2H-CuInO2 in P63/mmc, Pb on the In site, 1/8 substitution by r²SCAN (remark: doubtful) => net spin magnetization integrated over the cell 0.125 μ_B, largest atomic spin magnetic moment 0.024 μ_B
Mg3CdZn2O6 in Cm, neutral Zn vacancy (site 1 of 2), 36-atom cell by GGA-PBE => net spin magnetization integrated over the cell 1.999 μ_B, largest atomic spin magnetic moment 0.321 μ_B
SnSiO4 in Cmmm, Bi on the Si site, 1/4 substitution by LDA (remark: doubtful) => net spin magnetization integrated over the cell 0.122 μ_B, largest atomic spin magnetic moment 0.038 μ_B
Sb4S3Te3, I substituting for Te (site 1 of 3) in a sheet, 1 in 6 by r2SCAN+D4 (remark: doubtful) => net spin magnetization integrated over the cell 0.333 μ_B, largest atomic spin magnetic moment 0.026 μ_B
ScZnInO4 in R3m, neutral In monovacancy, supercell of 28 atoms by GGA-PBEsol => net spin magnetization integrated over the cell 3 μ_B, largest atomic spin magnetic moment 0.449 μ_B
CrSiTe3, Fe on the Cr site in a sheet, 1/6 substitution by r²SCAN (remark: doubtful) => net spin magnetization integrated over the cell 16 μ_B
CdScInO4 in R3m, neutral Cd monovacancy, supercell of 28 atoms by GGA-PBE => net spin magnetization integrated over the cell 2 μ_B, largest atomic spin magnetic moment 0.441 μ_B
Sr2NiWO6 in I4/m, N substituting for O (6-fold site), 1 in 18 by GGA-PBE (remark: doubtful) => net spin magnetization integrated over the cell 5 μ_B, largest atomic spin magnetic moment 1.443 μ_B